{"formula": "Al₃As₂P", "sg": "I4̄m2, #119", "xc": "r²SCAN", "mh* (harmonic average over directions) [m₀]": 0.298, "maximum zone-centre vibrational frequency of the computational cell [cm^-1]": 434.9}
{"formula": "Al₂AgCuS₂Se₂", "sg": "P1, #1", "xc": "LDA", "mh* (harmonic average over directions) [m₀]": 0.494, "mixing enthalpy with respect to Cc CuAlSSe and Cc AgAlSSe [meV/atom]": 8.756}
{"formula": "PbCs₂Cl₆", "sg": "I4/mmm, #139", "xc": "GGA-PBEsol", "remark": "doubtful", "mh* (harmonic average over directions) [m₀]": 1.681}
{"formula": "Mg₂PCl", "sg": "P6̄m2, #187", "xc": "GGA-PBEsol", "remark": "doubtful", "mh* (harmonic average over directions) [m₀]": 0.622}
{"formula": "ordered In₀.₅Al₀.₅N", "sg": "Pmc2₁, #26", "xc": "LDA", "mh* (harmonic average over directions) [m₀]": 0.534, "maximum zone-centre vibrational frequency of the computational cell [cm^-1]": 721.7}
{"formula": "2H-WTe₂", "sg": "P6₃/mmc, #194", "case": "2D sheet, N = 3 layers", "xc": "rVV10", "remark": "doubtful", "mh* (harmonic average over directions) [m₀]": 0.415}
{"formula": "YCl₃", "sg": "C2/m, #12", "case": "2D sheet, number of layers: 1", "xc": "vdW-DF-cx", "mh* (harmonic average over directions) [m₀]": 2.781}
{"formula": "Sn6SiGeO16", "sg": "Pmmm", "xc": "LAK", "mh* (harmonic average over directions) [m₀]": 1.495}
{"formula": "3R-MoS₂", "case": "2D sheet, number of layers: 1", "xc": "non-SCC DFTB+LJ (tight binding)", "mh* (harmonic average over directions) [m₀]": 0.901}
{"formula": "Zn3Pb2SiCl18", "case": "sheet", "xc": "LDA", "mh* (harmonic average over directions) [m₀]": 2.518}
{"formula": "ZrGeSi₄N₈", "sg": "F4̄3m, #216", "xc": "GGA-PBEsol", "mh* (harmonic average over directions) [m₀]": 1.578, "G_Hill [GPa]": 135.5, "isotropic Young's modulus in the Voigt–Reuss–Hill (VRH) scheme [GPa]": 346.1, "maximum zone-centre vibrational frequency of the computational cell [cm^-1]": 1020, "mixing enthalpy with respect to Fd3̄m GeSi₂N₄ and Fd3̄m ZrSi₂N₄ [meV/atom]": 25.50, "Poisson's ratio (Hill)": 0.277}
{"formula": "Hf₃SSe₅", "sg": "Cm, #8", "xc": "r2SCAN+D3(BJ)-ATM", "mh* (harmonic average over directions) [m₀]": 0.341}
{"formula": "PbO", "sg": "Pmn2₁, #31", "case": "2D sheet, N = 3 layers", "xc": "r2SCAN+D3(BJ)", "mh* (harmonic average over directions) [m₀]": 2.436}
{"formula": "Bi₃Cu₄SbS₈", "sg": "Pm, #6", "xc": "r²SCAN", "mh* (harmonic average over directions) [m₀]": 1.389, "mixing enthalpy with respect to Pnma CuBiS₂ and Pnma CuSbS₂ [meV/atom]": 1.453}
{"formula": "ordered Cs₀.₂₅Rb₀.₇₅Cl₀.₅Br₀.₅", "sg": "I4/mmm, #139", "xc": "PBE+D3", "remark": "doubtful", "mh* (harmonic average over directions) [m₀]": 1.702}
{"formula": "CsRbPdBr6", "sg": "F-43m", "xc": "r²SCAN", "remark": "doubtful", "mh* (harmonic average over directions) [m₀]": 1.256}
{"formula": "GaIn₅P₃As₃", "sg": "P31m, #157", "xc": "r²SCAN", "mh* (harmonic average over directions) [m₀]": 0.127, "mixing enthalpy with respect to P3m1 In₂PAs and P3m1 Ga₂PAs [meV/atom]": 13.49}
{"formula": "InGa3Se4", "sg": "Pm", "xc": "LDA", "mh* (harmonic average over directions) [m₀]": 0.115}
{"formula": "B₂NP", "sg": "R3m, #160", "xc": "GGA-PBE", "mh* (harmonic average over directions) [m₀]": 0.303, "G_Hill [GPa]": 182.5, "isotropic Young's modulus in the Voigt–Reuss–Hill (VRH) scheme [GPa]": 425.9, "second-order elastic constant C11 [GPa]": 424.5, "second-order elastic constant C12 [GPa]": 100.0}
{"formula": "PtSnS₄", "case": "2D sheet", "xc": "GGA-PBE", "mh* (harmonic average over directions) [m₀]": 0.489}
{"formula": "KAgSb2S4", "sg": "C2", "xc": "GGA-PBE", "mh* (harmonic average over directions) [m₀]": 0.569}
{"formula": "Pt₃RbCsS₄", "sg": "Fmm2, #42", "xc": "r²SCAN", "mh* (harmonic average over directions) [m₀]": 1.125}
{"formula": "SnSi2N4", "sg": "P21/m", "xc": "GGA-PBEsol", "mh* (harmonic average over directions) [m₀]": 1.286, "G_Hill [GPa]": 66.37, "isotropic Young's modulus in the Voigt–Reuss–Hill (VRH) scheme [GPa]": 178.7, "Poisson's ratio (Hill)": 0.347, "Vickers hardness predicted by an empirical model [GPa]": 10.02}
{"formula": "ordered PbHf₀.₂₅Zr₀.₂₅Ti₀.₅O₃", "sg": "I4mm, #107", "xc": "GGA-PBE", "mh* (harmonic average over directions) [m₀]": 0.515}
{"formula": "Mg3Zn2CdTe6", "sg": "P31m", "xc": "GGA-PBEsol", "mh* (harmonic average over directions) [m₀]": 0.280, "G_Hill [GPa]": 14.46, "isotropic Young's modulus in the Voigt–Reuss–Hill (VRH) scheme [GPa]": 38.83, "maximum zone-centre vibrational frequency of the computational cell [cm^-1]": 257.7, "mixing enthalpy with respect to P3m1 MgZnTe₂ and P3m1 MgCdTe₂ [meV/atom]": -3.567, "Poisson's ratio (Hill)": 0.342}
{"formula": "KSbSe2", "sg": "P2/c", "xc": "r²SCAN", "mh* (harmonic average over directions) [m₀]": 1.389}
{"formula": "Y4Hf2TiSnO14", "sg": "C2/m", "xc": "r²SCAN", "mh* (harmonic average over directions) [m₀]": 1.109, "mixing enthalpy with respect to R3̄m Y₄Ti₃SnO₁₄ and R3̄m Y₄Hf₃SnO₁₄ [meV/atom]": 1.359}
{"formula": "ordered Zn₀.₇₅Cd₀.₂₅S₀.₇₅Se₀.₂₅", "sg": "Cm, #8", "xc": "GGA-PBEsol", "mh* (harmonic average over directions) [m₀]": 0.349, "mixing enthalpy with respect to Cm Zn₄S₃Se and Cm Cd₄S₃Se [meV/atom]": 17.97}
{"formula": "alpha-HfNCl", "xc": "PBE+D3(BJ)", "remark": "doubtful", "mh* (harmonic average over directions) [m₀]": 0.543}
{"formula": "ordered CsYHgSe₂.₅S₀.₅", "sg": "Amm2, #38", "xc": "vdW-DF-cx", "mh* (harmonic average over directions) [m₀]": 0.465, "mixing enthalpy with respect to Cmcm CsYHgSe₃ and Cmcm CsYHgS₃ [meV/atom]": -1.542}
{"formula": "W2CrMoO12", "sg": "Amm2", "xc": "LDA+U", "remark": "doubtful: the gap is so narrow that the bands may be inverted", "mh* (harmonic average over directions) [m₀]": 0.698}
{"formula": "ordered Ba₀.₇₅Sr₀.₂₅ZrO₃", "sg": "Pm, #6", "xc": "GGA-PBE", "remark": "doubtful", "mh* (harmonic average over directions) [m₀]": 4.243}